Simulation summary

Al3CoCu2Hf2Zr (space group Amm2); DFT-r2SCAN; N(EF) with SOC: 0.64 per eV per atom; cohesive energy with SOC: 5.03 eV/atom
1T'-WTe2 (space group P21/m); r²SCAN+rVV10; N(EF) with SOC: 0.13 per eV per atom
Sr2Au4ZnSi3 (space group P-4m2); DFT-r2SCAN; N(EF) with SOC: 0.40 per eV per atom
Ga3GeIr4Y2 (space group P-4m2); DFT-r2SCAN; N(EF) with SOC: 0.47 per eV per atom
B6Ho2Os (space group Pbam); DFT-r2SCAN; N(EF) with SOC: 0.07 per eV per atom
Cu15Ni4Pt (space group P4/mmm); DFT-r2SCAN; N(EF) with SOC: 0.53 per eV per atom; cohesive energy with SOC: 4.09 eV/atom
AgSn4 (space group P4/nbm); DFT-r2SCAN; N(EF) with SOC: 0.49 per eV per atom
Au2In2Sr (space group P4/nmm); DFT-r2SCAN; N(EF) with SOC: 0.43 per eV per atom